r²SCAN gives interstitial O at the asymmetric 22° grain boundary (10 -9 -1 7)/(5 -11 6 7) in hcp Ru (site ranked 70 of 136 from the most stable by a learned potential, 0.84 solute atoms per nm²) a closest O-Ru approach of 1.98 Å, a Bader charge of the O solute of -0.98 e and a Voronoi cell volume of the O solute of 10.2 Å³.